{"formula": "tetragonal SrC2", "sg": "I4/mmm", "case": "-3% uniaxial strain along [110]", "xc": "DFT-PBE", "calculated bandgap energy [eV]": 1.60}
{"formula": "YRe2SiC", "sg": "Cmcm", "case": "+1.5% uniaxial strain along [100], other dimensions held", "xc": "revPBE", "calculated bandgap energy [eV]": 0.00}
{"formula": "HfSi2O6", "sg": "#21", "case": "-2.4% biaxial strain in the (100) plane, other dimensions held", "xc": "DFT-PBE", "calculated bandgap energy [eV]": 5.03}
{"formula": "GeWO5", "sg": "#25", "xc": "DFT-PBE", "calculated bandgap energy [eV]": 0.31}